Simulation summary

| Formula | Space group | Case | Method | Remark | Result |
|---|---|---|---|---|---|
| Pd interstitial in a-HfO₂ | - | defect charge +1, E_F at mid-gap, mean over cells (lowest-energy site in each) | HSE06 on r2SCAN geometries | not checked against measurements; a learned potential made the glass; the glass settled further in some cells | incorporation energy relative to an isolated Pd atom -1.48 eV |
| reaction Cu(P(CH3)3)(acac)* → Cu(acac)* + P(CH3)3* on Al-terminated θ-CuAl2(001) precovered with 15.9 Al per nm² | - | 1.83 nm² cell, acac: acetylacetonate | optB88-vdW//rev-vdW-DF2 | the same calculation in rev-vdW-DF2 missed its lab check on clean surfaces' barriers; the clean surface was searched harder than the layer; it binds differently on the clean surface; the clean surface's value is doubtful | TS energy shift, covered minus clean surface, gas-referenced 0.79 eV |
| Mo | Im-3m | ordered alloy with Y substituting for 1 of 16 Mo atoms, uncharged Mo₁₅Y ordered cell, symmetry Pm-3m, pulled along [100] under uniaxial stress | r2SCAN meta-GGA | - | separation of the neighboring molybdenum atoms pulled apart most under tensile loading to 0% strain 3.250 Å; separation of the neighboring molybdenum atoms pulled apart most under tensile loading to 1% strain 3.287 Å; separation of the neighboring molybdenum atoms pulled apart most under tensile loading to 2.5% strain 3.343 Å; separation of the neighboring molybdenum atoms pulled apart most under tensile loading to 5% strain 3.441 Å; separation of the neighboring molybdenum atoms pulled apart most under tensile loading to 7.5% strain 3.545 Å; separation of the neighboring molybdenum atoms pulled apart most under tensile loading to 10% strain 3.655 Å |
| wurtzite AlN | - | beryllium dopant on an aluminum site next to a zinc dopant on an aluminum site, charge +1, spin 3/2, about Cs symmetry, nucleus: N with 3 Al at 1.90 to 1.93 Å and 1 Zn at 2.11 Å, 5.29 Å from the atom with the most spin | r2SCAN on HSE06 geometries | a lower, rearranged state exists; a state with opposed spins is lower; the ground state is unsure | ¹⁴N quadrupole coupling constant e²qQ/h 4.45 MHz; ∫(ρ↑ − ρ↓) dV over the atom's Voronoi cell 0.476 electrons |
| Ir interstitial in a-Ta₃₆Si₁₄N₅₀ | - | starting positions at the largest voids, after relaxation, mean over sites | RPBE on r2SCAN geometries | the same calculation in r2SCAN missed its lab check; a learned potential made the glass; the glass settled further at some sites; an estimate, as the glass settled further at some sites; single hops understate the barrier to diffusion | E_sol(TS) of the lowest-barrier hop, ref. bulk Ir 2.23 eV |
| polar orthorhombic (Pca21) Hf0.5Zr0.5O2 with La on 6.25% of the cation sites, Ce on 3.12% of the cation sites and compensating vacancies on 1.56% of the O sites | - | stress-free, one quasi-random Zr15Hf14La2CeO63 cell, uniform polarization reversal through the tetragonal structure | DFT (PBEsol) | the same calculation in r2SCAN+rVV10 missed its lab check; the tetragonal structure is distorted; real films switch at far lower fields | homogeneous-switching coercive field from the path's steepest slope, forward 14.4 MV/cm; intrinsic switching field from the maximum slope of the energy path, backward 9.4 MV/cm |
| bare, unpassivated (100) TiN | - | C atom (bonded to 3 H and C) of intact adsorbed RuCpEt(CO)2, θ = 0.86 nm⁻² | RPBE ΔSCF on r2SCAN+rVV10 geometries | its lab check passed, but had no case like this; the hole is probably overscreened in this small cell | C 1s core-level binding energy relative to E_F (calibrated against one experimental peak) 285.49 eV |
| otherwise H-terminated Si(001)-2×1 | - | band of the antisymmetric Ge-H stretch of GeH3 bonded to Si (2 modes per cell) at the reacting site after the step Ge2H6(g) → GeH3* + GeH3* (at the two atoms of one dimer (bare Si and bare Sn)), lateral cell size 2.4 nm² | DFT (PBEsol) | not checked against measurements; the product may have lower forms; rough, from few k-points | total in-plane IR intensity per cell (both components added) 290 km/mol |